compound  system  theory  remark  O 1s chemical shift in binding energy, referenced to the average of all O sites in the defect-free film [eV]
low-density non-crystalline InGaZnO₄ (mass density 4.75 g/cm³)  O atom (neighbours Ga at 1.80 Å (which has 4 O), In at 2.17 Å (5 O), In at 2.29 Å (5 O)), defect-free, melt-quenched sample 6  LAK ΔSCF on r2SCAN geometries  not checked against measurements; a learned potential made the glass  -0.33